Within r2SCAN meta-GGA, a Zn atom (bonded to 4 O; 3.07 Å from the defect) at an O vacancy holding one H (charge -1; as H on metal; the missing O was bonded to 1 In, 1 Ga and 1 Zn; nearest metals Ga at 1.7 Å, In at 2.2 Å, Zn at 2.4 Å, Zn at 3.1 Å and Zn at 3.2 Å) in amorphous In-Ga-Zn oxide (In:Ga:Zn = 1:1:2) (remark: not checked against measurements; a learned potential made the glass; it may ionize in a larger cell; metals trap two of the electrons, and in HSE06 such forms are almost never as stable as charge +1; without the cell's charged background, about 0.2 eV higher per unit of positive charge; with the core hole its sign may differ) is found to have an initial-state zinc 1s core-electron binding energy minus its mean value in the film without defects of -0.08 eV and a Zn 1s BE shift (initial state only, same atom, defective minus pristine) of -0.31 eV.
Within r2SCAN meta-GGA, a Zn atom (bonded to 4 O; 2.94 Å from the defect) at an O vacancy holding two H (charge 0; as two H on metals; the missing O was bonded to 1 In and 2 Zn; nearest metals Zn at 2.0 Å, In at 2.1 Å, Zn at 2.3 Å, In at 3.4 Å and In at 3.4 Å) in amorphous In-Zn oxide (In:Zn = 2:1) (remark: not checked against measurements; a learned potential made the glass; with the core hole its sign may differ) is found to have an initial-state zinc 1s core-electron binding energy minus its mean value in the film without defects of 0.05 eV and a Zn 1s BE shift (initial state only, same atom, defective minus pristine) of -0.30 eV.
A Zn atom (bonded to 4 O; 3.66 Å from the defect) at an O vacancy (charge +2; the missing O was bonded to 2 In and 2 Zn; nearest metals In at 2.4 Å, In at 2.5 Å, Zn at 2.6 Å, Zn at 2.6 Å and Zn at 3.4 Å) in a-InZnO (In:Zn = 1:5) was studied in r2SCAN meta-GGA (remark: not checked against measurements; a learned potential made the glass; without the cell's charged background, about 0.2 eV higher per unit of positive charge; with the core hole its sign may differ), where its initial-state zinc 1s core-electron binding energy minus its mean value in the film without defects equals -0.17 eV and its Zn 1s BE shift (initial state only, same atom, defective minus pristine) equals 0.02 eV.
Within r2SCAN meta-GGA, a Zn atom (bonded to 4 O; 3.39 Å from the defect) at an O vacancy (charge +2; the missing O was bonded to 2 In and 1 Zn; nearest metals In at 2.4 Å, In at 2.4 Å, Zn at 2.7 Å, Zn at 3.0 Å and Zn at 3.4 Å) in a-InZnO (In:Zn = 1:3) (remark: not checked against measurements; a learned potential made the glass; without the cell's charged background, about 0.2 eV higher per unit of positive charge; with the core hole its sign may differ) is found to have an initial-state zinc 1s core-electron binding energy minus its mean value in the film without defects of -0.13 eV and a Zn 1s BE shift (initial state only, same atom, defective minus pristine) of -0.06 eV.
A Zn atom (bonded to 6 O; 3.83 Å from the defect) at an O vacancy with one H 2.4 Å away (charge -1; as H on metal; the missing O was bonded to 3 In and 1 Ga; the metals nearest to the vacant site are Ga at 1.4 Å, In at 1.9 Å, In at 2.1 Å, In at 2.5 Å and Ga at 3.4 Å) in amorphous InGaZnO4 was studied in r2SCAN meta-GGA (remark: not checked against measurements; a learned potential made the glass; it may ionize in a larger cell; metals trap two of the electrons, and in HSE06 such forms are almost never as stable as charge +1; without the cell's charged background, about 0.2 eV higher per unit of positive charge; with the core hole its sign may differ), where its initial-state zinc 1s core-electron binding energy minus its mean value in the film without defects equals -0.18 eV and its Zn 1s BE shift (initial state only, same atom, defective minus pristine) equals 0.02 eV.
Within r2SCAN meta-GGA, a Zn atom (bonded to 4 O; 2.60 Å from the defect) at an O vacancy with one H 2.9 Å away (charge -1; as H on metal; the missing O was bonded to 1 Ga and 3 Zn; the metals nearest to the vacant site are Zn at 1.7 Å, Ga at 1.7 Å, Zn at 1.7 Å, Zn at 2.6 Å and Zn at 2.9 Å) in amorphous In-Ga-Zn-O (In:Ga:Zn = 1:3:6) (remark: not checked against measurements; a learned potential made the glass; metals trap two of the electrons, and in HSE06 such forms are almost never as stable as charge +1; without the cell's charged background, about 0.2 eV higher per unit of positive charge; with the core hole its sign may differ) is found to have an initial-state zinc 1s core-electron binding energy minus its mean value in the film without defects of 0.59 eV and a Zn 1s BE shift (initial state only, same atom, defective minus pristine) of 0.21 eV.
Within r2SCAN meta-GGA, a Zn atom (with a share of the trapped electrons; neighbours O at 1.96 and 2.01 Å; nearest metal Zn at 2.45 Å; 1.54 Å from the defect) at an O vacancy with one H 3.9 Å away (charge -1; as H on metal; the missing O was bonded to 1 Ga and 3 Zn; the metals nearest to the vacant site are Zn at 1.5 Å, Zn at 1.6 Å, Zn at 1.8 Å, Zn at 2.0 Å and Zn at 3.3 Å) in a-GaZnO (Ga:Zn = 1:2) (remark: not checked against measurements; a learned potential made the glass; metals trap two of the electrons, and in HSE06 such forms are almost never as stable as charge +1; without the cell's charged background, about 0.2 eV higher per unit of positive charge; with the core hole its sign may differ) is found to have an initial-state zinc 1s core-electron binding energy minus its mean value in the film without defects of 1.30 eV and a Zn 1s BE shift (initial state only, same atom, defective minus pristine) of 1.04 eV.
A Zn atom (bonded to 4 O; 3.90 Å from the defect) at an O vacancy with one H 3.9 Å away (charge -1; as H on metal; the missing O was bonded to 1 Ga and 3 Zn; the metals nearest to the vacant site are Ga at 1.6 Å, Zn at 1.6 Å, Ga at 2.0 Å, Ga at 3.2 Å and Ga at 3.3 Å) in amorphous In-Ga-Zn oxide (In:Ga:Zn = 1:3:2) was studied in r2SCAN meta-GGA (remark: not checked against measurements; a learned potential made the glass; it may ionize in a larger cell; metals trap two of the electrons, and in HSE06 such forms are almost never as stable as charge +1; without the cell's charged background, about 0.2 eV higher per unit of positive charge; with the core hole its sign may differ), where its initial-state zinc 1s core-electron binding energy minus its mean value in the film without defects equals -0.12 eV and its Zn 1s BE shift (initial state only, same atom, defective minus pristine) equals 0.13 eV.
Within r2SCAN meta-GGA, a Zn atom (neighbours O at 1.92, 1.94, 1.98 and 2.05 Å; nearest metal Zn at 2.96 Å; 3.49 Å from the defect) at interstitial H (charge +1; as a hydroxyl; nearest metals Zn at 2.5 Å, In at 2.6 Å, Zn at 2.6 Å, Zn at 2.6 Å and In at 3.0 Å) in a-InZnO (In:Zn = 1:2) (remark: not checked against measurements; a learned potential made the glass; includes a lasting rearrangement of the glass; without the cell's charged background, about 0.2 eV higher per unit of positive charge; with the core hole its sign may differ) is found to have an initial-state zinc 1s core-electron binding energy minus its mean value in the film without defects of -0.19 eV and a Zn 1s BE shift (initial state only, same atom, defective minus pristine) of -0.26 eV.
Within r2SCAN meta-GGA, a Zn atom (bonded to 4 O; 2.29 Å from the defect) at an O vacancy holding one H (charge +1; as H on metal; the missing O was bonded to 2 In and 2 Zn; nearest metals Zn at 1.5 Å, In at 2.2 Å, In at 2.3 Å, Zn at 2.3 Å and Zn at 3.4 Å) in amorphous In-Ga-Zn-O (In:Ga:Zn = 3:1:1) (remark: not checked against measurements; a learned potential made the glass; without the cell's charged background, about 0.2 eV higher per unit of positive charge; with the core hole its sign may differ) is found to have an initial-state zinc 1s core-electron binding energy minus its mean value in the film without defects of 0.15 eV and a Zn 1s BE shift (initial state only, same atom, defective minus pristine) of -0.17 eV.
A Zn atom (bonded to 4 O; 3.48 Å from the defect) at an O vacancy with one H 3.6 Å away (charge -1; as H on metal; the missing O was bonded to 3 In and 1 Ga; the metals nearest to the vacant site are Zn at 1.5 Å, Ga at 1.6 Å, In at 2.5 Å, Zn at 2.8 Å and Zn at 3.5 Å) in amorphous In-Ga-Zn-O (In:Ga:Zn = 3:1:2) was studied in r2SCAN meta-GGA (remark: not checked against measurements; a learned potential made the glass; it may ionize in a larger cell; metals trap two of the electrons, and in HSE06 such forms are almost never as stable as charge +1; without the cell's charged background, about 0.2 eV higher per unit of positive charge; with the core hole its sign may differ), where its initial-state zinc 1s core-electron binding energy minus its mean value in the film without defects equals -0.07 eV and its Zn 1s BE shift (initial state only, same atom, defective minus pristine) equals -0.08 eV.
Within r2SCAN meta-GGA, a Zn atom (bonded to 4 O; 3.93 Å from the defect) at an O vacancy (charge 0; the missing O was bonded to 1 In, 1 Ga and 1 Zn; nearest metals Ga at 1.4 Å, Zn at 1.6 Å, In at 2.1 Å, Zn at 3.3 Å and Zn at 3.4 Å) in amorphous In-Ga-Zn oxide (In:Ga:Zn = 5:1:3) (remark: not checked against measurements; a learned potential made the glass; with the core hole its sign may differ) is found to have an initial-state zinc 1s core-electron binding energy minus its mean value in the film without defects of 0.13 eV and a Zn 1s BE shift (initial state only, same atom, defective minus pristine) of 0.01 eV.